Computed values

Task: estimate the r²SCAN result for rhombohedral LaAsAl2O6 in R32, No. 155.
Answer: directionally averaged hole effective mass (harmonic mean) 1.768 mₑ

Q: What does MS2 give for trigonal InGa3Se3S in P3m1, No. 156?
A: The directionally averaged hole effective mass (harmonic mean) is 0.344 mₑ.

Task: estimate the PBE result for hexagonal potassium antimonide (remark: doubtful).
Answer: directionally averaged hole effective mass (harmonic mean) 1.481 mₑ

Task: estimate the PBE+D3(BJ) result for monoclinic In2Ga4P5As in Cm, No. 8.
Answer: directionally averaged hole effective mass (harmonic mean) 0.213 mₑ

Q: What does PBEsol give for ZrWO5 in I4mm (remark: doubtful)?
A: The directionally averaged hole effective mass (harmonic mean) is 1.537 mₑ.

Q: What does PBEsol give for tetragonal CSiO4 in I41md, No. 109 (+1.2% uniaxial strain along [110])?
A: The directionally averaged hole effective mass (harmonic mean) is 2.216 mₑ, the ΔE vs. the undeformed cell is 0.346 meV atom⁻¹ and the σ_uniaxial (tensile > 0) is 1.167 GPa.

Task: estimate the PBE result for monoclinic In4AlP4As in Cm, No. 8.
Answer: directionally averaged hole effective mass (harmonic mean) 0.135 mₑ

Task: estimate the r²SCAN result for tetragonal indium niobate in P-4m2, No. 115.
Answer: directionally averaged hole effective mass (harmonic mean) 1.545 mₑ

Q: What does PBEsol give for rhombohedral lead cadmium selenide (Pb6CdSe7) in R-3m, No. 166 (remark: doubtful: the gap is so narrow that the bands may be inverted)?
A: The directionally averaged hole effective mass (harmonic mean) is 0.131 mₑ.

Q: What does LDA give for hexagonal titanium orthosilicate in P-6m2, No. 187 (remark: doubtful)?
A: The directionally averaged hole effective mass (harmonic mean) is 1.666 mₑ.

Task: estimate the LAK result for hexagonal SnSiO4 in P-6m2, No. 187 (remark: doubtful).
Answer: directionally averaged hole effective mass (harmonic mean) 5.269 mₑ

Task: estimate the PBEsol result for monoclinic hafnium zirconium titanium oxide (HfZrTi2O8) in Pm, No. 6 (remark: doubtful).
Answer: directionally averaged hole effective mass (harmonic mean) 2.696 mₑ

Task: estimate the r²SCAN result for tetragonal zirconium orthosilicate in P4/nbm, No. 125 (+1.5% shear strain between [100] and [001]).
Answer: directionally averaged hole effective mass (harmonic mean) 1.908 mₑ, ΔE vs. the undeformed cell 0.861 meV atom⁻¹ and shear stress 1.852 GPa

Task: estimate the r²SCAN result for Si2CO6 in C222 (remark: doubtful).
Answer: directionally averaged hole effective mass (harmonic mean) 2.426 mₑ

Q: What does RPBE give for NbNO in I41md (at 8 GPa)?
A: The directionally averaged hole effective mass (harmonic mean) is 0.482 mₑ.

Task: estimate the AM05 result for orthorhombic Sn3SiO8 in Cmmm, No. 65.
Answer: directionally averaged hole effective mass (harmonic mean) 1.542 mₑ

Q: What does r²SCAN give for Ba4InNbO8 in C2/m (at 12 GPa) (remark: doubtful)?
A: The directionally averaged hole effective mass (harmonic mean) is 1.484 mₑ.

Task: estimate the LDA result for monoclinic tin zinc oxide (SnZn3O4) in Cm, No. 8.
Answer: directionally averaged hole effective mass (harmonic mean) 1.743 mₑ

Q: What does LDA give for monoclinic lithium tantalum niobium oxide (Li6TaNbO16) in C2, No. 5?
A: The directionally averaged hole effective mass (harmonic mean) is 8.751 mₑ.

Task: estimate the PBEsol result for orthorhombic mercury thiogallate in Ama2, No. 40.
Answer: directionally averaged hole effective mass (harmonic mean) 0.397 mₑ and energy per atom referenced to the I-4 atomic arrangement 49.31 meV atom⁻¹

Q: What does LDA give for rhombohedral zinc metastannate in R32, No. 155?
A: The directionally averaged hole effective mass (harmonic mean) is 1.730 mₑ.

Q: What does LDA give for monoclinic magnesium zinc oxide (MgZn2O3) in Cm, No. 8?
A: The directionally averaged hole effective mass (harmonic mean) is 0.677 mₑ.

Task: estimate the SCAN result for tetragonal strontium lead hafnium oxide (SrPbHf2O6) in P4/mmm, No. 123 (on the lattice of SrPbTi2O6) (remark: doubtful).
Answer: directionally averaged hole effective mass (harmonic mean) 1.637 mₑ

Task: estimate the MS2 result for Li2TiWO6 in R3.
Answer: directionally averaged hole effective mass (harmonic mean) 1.762 mₑ

Task: estimate the r²SCAN result for rhombohedral scandium indium aluminum nitride (Sc2In3Al2N7) in R3m, No. 160 (+1.5% uniaxial strain along [0001], other dimensions held).
Answer: directionally averaged hole effective mass (harmonic mean) 0.607 mₑ, ΔE vs. the undeformed cell 3.184 meV atom⁻¹ and σ_uniaxial (tensile > 0) 6.551 GPa

Q: What does r²SCAN give for tetragonal tungsten molybdenum oxide (W3MoO12) in I4mm, No. 107 (-1.6% uniaxial strain along [110]) (remark: doubtful)?
A: The directionally averaged hole effective mass (harmonic mean) is 1.592 mₑ.

Task: estimate the PBEsol result for rhombohedral yttrium lead tin oxide (Y2PbSnO6) in R-3, No. 148 (remark: doubtful).
Answer: directionally averaged hole effective mass (harmonic mean) 7.569 mₑ

Task: estimate the PBE+D3(BJ) result for rhombohedral lithium indium chloride (LiInCl4) in R-3m, No. 166.
Answer: directionally averaged hole effective mass (harmonic mean) 1.113 mₑ

Q: What does r2SCAN+rVV10 give for rhombohedral scandium indium aluminum nitride (Sc2In2AlN5) in R3m, No. 160?
A: The directionally averaged hole effective mass (harmonic mean) is 0.577 mₑ.

Q: What does PBE give for tetragonal zircon BVO in I41/amd, No. 141 (+1.2% uniaxial strain along [110])?
A: The directionally averaged hole effective mass (harmonic mean) is 0.893 mₑ, the ΔE vs. the undeformed cell is 0.213 meV atom⁻¹ and the σ_uniaxial (tensile > 0) is 0.456 GPa.

Q: What does PBEsol give for trigonal lanthanum yttrium oxide in P3m1, No. 156?
A: The directionally averaged hole effective mass (harmonic mean) is 8.975 mₑ.

Task: estimate the PBE result for LuScInN3 in Imm2.
Answer: directionally averaged hole effective mass (harmonic mean) 0.612 mₑ